Computed values

r2SCAN meta-GGA gives the (1 1 0) surface of Li-Cu compound LiCu2 in Fd-3m a surface energy of 1.32 J m-2.
r2SCAN meta-GGA gives the calcium rhodium vanadium oxide Ca12RhV7O32 in P1 a volume of 12.7 Å³/atom.
r2SCAN meta-GGA gives Sr3GeO5 in P4/ncc a volume of 15.4 Å³/atom.
r2SCAN+D4 predicts that BiSbTe3 in R3m has a D_calc of 6.91 g cm⁻³ and an energy relative to competing phases of 2 meV per atom.
r2SCAN+rVV10 gives CaAl2Sb2O7 in R32 a shear modulus of 30 GPa and an elastic modulus of 79 GPa.
HSE06 hybrid DFT predicts that Sc2O2(SeO3) in P21/c has a theoretical band gap of 5.82 eV.
r2SCAN+rVV10 gives the palladium selenide Pd3Se8 in R-3 an elongation of the equilibrium morphology of 1, a particle flatness (Wulff model) of 1.02, a dominant facet family's share of the equilibrium crystal shape (ECS) area of 66 %, a Wulff-averaged surface energy of 0.482 J m-2, a formation energy of a 5 nm nanoparticle of -0.161 eV per atom and an equilibrium crystal shape (ECS) sphericity Ψ of 0.91.
r2SCAN+rVV10 gives the (1 0 0) surface of Pr2C2I in C2/c a surface energy of 0.55 J m-2.
r2SCAN meta-GGA predicts that the (3 1 0) surface of cubic antiperovskite manganese copper nitride has a surface energy of 1.74 J m-2.
Experiment gives Hf (P63/mmc) a work function of 3.65 eV. r2SCAN meta-GGA predicts that the (11-22) surface of hcp Hf in P63/mmc has a WF of 3.68 eV.
HSE06 hybrid DFT gives MgScAlO4 in P21/m a theoretical band gap of 6.14 eV.
RPBE predicts that the (1 1 0) surface of Ti-Mn compound TiMn3 in Cm (remark: relaxed again into space group P3m1, with a volume 10% smaller than its try's) has a RPBE adsorption energy of N of -2.03 eV.
r2SCAN+D4 predicts that Ag(C5H5N)(SCN) in P212121 has a net spin moment of 0.00 Bohr magnetons per atom.
r2SCAN meta-GGA predicts that ordered ZnTe0.5S0.5 in Cm has a volume of 23.8 Å³/atom.
r2SCAN meta-GGA predicts that the (1 1 0) surface of gadolinium aluminum oxide Gd3AlO6 in Cmc21 has an electron affinity (semilocal DFT) of 0.84 eV and an ionisation potential from a semi-local functional of 5.28 eV.
RPBE gives the (001) surface of NbNi3 in Pmmn a RPBE adsorption energy of O of -0.75 eV, an adsorption energy of OH calculated with the RPBE functional of -0.40 eV and a RPBE-calculated ΔE_ads(O) − ΔE_ads(OH) of -0.36 eV.
r2SCAN meta-GGA predicts that the (1 1 1) surface of A15 AuTa3 has a surface energy of 2.41 J m-2.
r2SCAN+rVV10 predicts that the lanthanum silver tin sulfide La3AgSnS7 in P63 has a volume of 23.6 Å³/atom.
HSE06, as a correction to r2SCAN predicts that the (001) surface of MgIn2O4 in P4122 (against: GaN) (remark: about 0.4 eV more on a face of like energy) has a HSE06 ionization potential of 7.10 eV and an electron affinity (EA) from the HSE06 hybrid functional of 4.04 eV.
G0W0 from r2SCAN gives Mg2CdTe3 in Cc (atoms: as cut, against: water) a theoretical G₀W₀ gap of 3.26 eV.
r2SCAN meta-GGA gives D024 Pd3Th a bulk modulus of 149 GPa.
r2SCAN+rVV10 gives Sc3CuGa2 in P-3m1 a net spin moment of 0.00 Bohr magnetons per atom.
r2SCAN+D4 gives the hafnium iridium telluride HfIrTe4 in Pmn21 a formation energy of -0.64 eV per atom.
r2SCAN+rVV10 predicts that full-Heusler BiTlLi2 has a shear modulus of 23 GPa and an elastic modulus of 57 GPa.
r2SCAN+rVV10 predicts that palladium selenite in C2/m has a theoretical lowest direct bandgap of 0.73 eV.
r2SCAN+rVV10 predicts that the rubidium neodymium silver sulfide RbNd2AgS4 in Cmcm has a closest approach in energy of the next band to the lowest conduction band in the vicinity of the CBM of 0.00 eV, a smallest principal value of the conduction-band effective mass tensor of 0.35 m_e, an electron effective mass in the heaviest direction of 4.53 m_e, an energy separation between the CBM and the opposite-spin conduction band edge of 0.00 eV, a vertical energy gap from the conduction band edge to the next band up of 0.10 eV and a minimum splitting between the top two valence bands near the VBM of 0.07 eV.
r2SCAN meta-GGA gives the erbium sulfide Er4S3 in R-3m a bulk modulus of 87 GPa.
r2SCAN meta-GGA predicts that the (1 1 2) surface of lanthanum palladium copper silicide LaPdCuSi2 in I-4m2 has a surface energy of 1.28 J m-2.
the study of a defect in HSE06 (with r2SCAN+rVV10's lattice and size correction) predicts that a Zn interstitial defect (Zn_i) in tungsten sulfoselenide in P-3m1 has a depth of the defect donor level from the conduction band edge (HSE06 hybrid functional) of 0.40 eV and a distance of the deepest charge transition level from the closer band edge, calculated with HSE06 of 0.64 eV.
r2SCAN meta-GGA predicts that ordered Hg0.2Zn0.8S in R3m has a clamped-ion permittivity ε_∞ computed with the r2SCAN functional of 6.02.
r2SCAN+rVV10 predicts that LiAgGa2 in P4/mmm has a bulk modulus of 69 GPa.
a hydrogen-like model (on r2SCAN+rVV10's band mass) gives a Sb dopant on a Se site (Sb_Se) in molybdenum sulfide selenide in P-3m1 (remark: a hydrogen-like estimate) an E_A − E_V of 0.10 eV and a min(E_T − E_V, E_C − E_T) for the deepest defect level of 0.10 eV.